DFT results

When adsorbed AlCp(CH3CH(CH2)CH3)2 on the Al–Sc-terminated (111) surface of Al3Sc is calculated with rev-vdW-DF2, the zero-point energy change on adsorption is -0.04 eV, the net Bader charge on the adsorbate is -0.61 e, the work function change on adsorption (one adsorbate per 2.03 nm²) is -0.31 eV and the highest harmonic wavenumber of the adsorbate is 3125 cm-1.
When SiF4 adsorbed on Ru/Si-terminated CsCl-type RuSi(110) is calculated with rev-vdW-DF2, the zero-point energy change on adsorption is 0.02 eV, the net Bader charge on the adsorbate is -0.06 e, the work function change on adsorption (one adsorbate per 0.97 nm²) is -0.04 eV and the highest harmonic wavenumber of the adsorbate is 983 cm-1.
When adsorbed CH3CHNCH3 on Ni/Si-terminated NiSi(111) is calculated with rev-vdW-DF2, the zero-point energy change on adsorption is 0.07 eV, the net Bader charge on the adsorbate is -1.36 e, the work function change on adsorption (one adsorbate per 1.16 nm²) is -0.75 eV and the highest harmonic wavenumber of the adsorbate is 3020 cm-1.
When MoO2Br2 adsorbed on Mo(111) is calculated with rev-vdW-DF2, the zero-point energy change on adsorption is 0 eV, the net Bader charge on the adsorbate is -2.05 e, the work function change on adsorption (one adsorbate per 1.2 nm²) is 0.23 eV and the highest harmonic wavenumber of the adsorbate is 633 cm-1.
We ran rev-vdW-DF2 on CH2CCHCCH on Al-terminated θ-CuAl2(001) and found that its zero-point energy change on adsorption is 0.06 eV, its net Bader charge on the adsorbate is -2.98 e, its work function change on adsorption (one adsorbate per 1.46 nm²) is 0.07 eV and its highest harmonic wavenumber of the adsorbate is 3031 cm-1.
When Al(CH3)Cl2* on Rh(211) is calculated with rev-vdW-DF2 (remark: some starts fell apart, so it may be short-lived), the zero-point energy change on adsorption is 0 eV, the net Bader charge on the adsorbate is 0.49 e, the work function change on adsorption (one adsorbate per 1.07 nm²) is -0.08 eV and the highest harmonic wavenumber of the adsorbate is 2988 cm-1.
We ran rev-vdW-DF2 on cod adsorbed on Ru(0001) (cod: 1,5-cyclooctadiene) and found that its zero-point energy change on adsorption is -0.16 eV, its net Bader charge on the adsorbate is -0.56 e, its work function change on adsorption (one adsorbate per 1.02 nm²) is -1.40 eV and its highest harmonic wavenumber of the adsorbate is 2979 cm-1.
When SiH2Br2 adsorbed on the (110) facet of tetragonal-phase MoSi2 terminated by molybdenum and silicon is calculated with rev-vdW-DF2 (remark: a pose with a barely broken bond is lower; some starts fell apart, so it may be short-lived), the zero-point energy change on adsorption is -0.03 eV, the net Bader charge on the adsorbate is -0.60 e, the work function change on adsorption (one adsorbate per 1.25 nm²) is 0.40 eV and the highest harmonic wavenumber of the adsorbate is 2128 cm-1.
We ran rev-vdW-DF2 on TiF3 adspecies on the Si termination of C54 TiSi2(111) and found that its zero-point energy change on adsorption is 0.03 eV, its net Bader charge on the adsorbate is 0.01 e, its work function change on adsorption (one adsorbate per 1.36 nm²) is 0.44 eV and its highest harmonic wavenumber of the adsorbate is 716 cm-1.
We ran rev-vdW-DF2 on HN(CH3)2/NiSi2(111) (Si-terminated) and found that its zero-point energy change on adsorption is 0.08 eV, its net Bader charge on the adsorbate is -0.01 e, its work function change on adsorption (one adsorbate per 1.15 nm²) is -1.12 eV and its highest harmonic wavenumber of the adsorbate is 3271 cm-1.
We ran rev-vdW-DF2 on CuF* on Cu(111) and found that its zero-point energy change on adsorption is 0.02 eV, its net Bader charge on the adsorbate is -0.36 e, its work function change on adsorption (one adsorbate per 0.9 nm²) is 0.19 eV and its highest harmonic wavenumber of the adsorbate is 380 cm-1.
We ran rev-vdW-DF2 on AlBr3 adsorbed on Al-terminated Al3Ta(110) and found that its zero-point energy change on adsorption is 0.01 eV, its net Bader charge on the adsorbate is -1.01 e, its work function change on adsorption (one adsorbate per 1.4 nm²) is 0.39 eV and its highest harmonic wavenumber of the adsorbate is 318 cm-1.
When SiCl2F2* on the Si-terminated RhSi(011) surface (MnP structure type, axes b < a < c) is calculated with rev-vdW-DF2, the zero-point energy change on adsorption is 0.02 eV, the net Bader charge on the adsorbate is -0.05 e, the work function change on adsorption (one adsorbate per 1.58 nm²) is 0.03 eV and the highest harmonic wavenumber of the adsorbate is 940 cm-1.
We ran rev-vdW-DF2 on MoOCl3/Mo3Si(110) (Si-terminated) and found that its zero-point energy change on adsorption is 0.03 eV, its net Bader charge on the adsorbate is -2.11 e, its work function change on adsorption (one adsorbate per 1.35 nm²) is 0.53 eV and its highest harmonic wavenumber of the adsorbate is 574 cm-1.
We ran rev-vdW-DF2 on ring-closed CH(SiCl3)CHCHCHCH adsorbed on the silicon-terminated (10-12) face of TaSi2 and found that its zero-point energy change on adsorption is 0.02 eV, its net Bader charge on the adsorbate is -1.34 e, its work function change on adsorption (one adsorbate per 1.53 nm²) is -0.11 eV and its highest harmonic wavenumber of the adsorbate is 3114 cm-1.
We ran rev-vdW-DF2 on TiI4/Al3Ti(110) (Al-terminated) and found that its zero-point energy change on adsorption is 0 eV, its net Bader charge on the adsorbate is -1.38 e, its work function change on adsorption (one adsorbate per 1.4 nm²) is 0.21 eV and its highest harmonic wavenumber of the adsorbate is 197 cm-1.